According to r²SCAN, silver ruthenium niobium oxide (Ag2RuNbO6) in #148 has a total magnetic moment per atom of 0.00 μB/atom.
At the r²SCAN level, Rb2SnTeO6 in P-31c shows a formation energy from the elements of -1.64 eV atom⁻¹.
At the r²SCAN level, potassium yttrium iridium oxide (K3YIr2O9) in #187 shows a total magnetic moment per atom of 0.00 μB/atom.
According to r²SCAN, K2W3Mo3S6 in P-6 has a total magnetic moment per atom of 0.00 μB/atom.
According to GGA-PBE, cesium molybdenum fluoride (Cs2MoF6) in #164 has a maximum local magnetic moment of 1.06 μB, a μ0M of 0.13 T and an energy by which FM order is favored over the best competing order of 1 meV per magnetic atom.
According to r²SCAN, BaP2N4 in #44 has an optical dielectric constant calculated with r2SCAN of 4.33.
According to r²SCAN, KCrN2H2 in #166 has a calculated band gap of 1.14 eV.
According to r²SCAN, sodium cobalt sulfide (Na4CoS4) in #114 has an average volume per atom of 22.1 Å3/atom.
According to HSE06, RaAg2S2 in I41/amd has a calculated band gap of 3.17 eV.
At the r²SCAN level, LaMgPtIn3 in Cmcm shows a formation energy from the elements of -0.67 eV atom⁻¹.
At the r²SCAN level, the Os-In-Ga compound OsInGa2 in #113 shows an average volume per atom of 19.4 Å3/atom.
According to r²SCAN, the U-Pd-Ga compound UPd2Ga in #62 has a D_calc of 11.49 g/cm^3, a formation energy with respect to competing phases of 3 meV/atom, a cohesive energy of 4.74 eV atom⁻¹ and a DOS at the Fermi level of 0.64 per eV per atom.
According to r2SCAN+rVV10, strontium calcium iodide (SrCaI3) in #36 (remark: the crystal is unstable) has an energy change ΔE on giving off solid I of 2.44 eV atom⁻¹.
At the r²SCAN level, TbCrO4 in I41/amd (bands: r2scan) shows an energy width W of the d bands nearest the Fermi level of 1.05 eV, a dominant hopping parameter t for the frontier d bands of 0.085 eV, a dimension of the network formed by the dominant hoppings tij of 3 and a spread of the on-site energies of the frontier d orbitals of 0.04 eV.
At the r²SCAN level, M'-LuTaO4 in P2/c shows a calculated direct band gap of 4.96 eV.
According to r2SCAN+rVV10, thallium lanthanum silver telluride (TlLaAg2Te4) in #99 (NM calculation) has a formation energy from the elements of -0.68 eV atom⁻¹.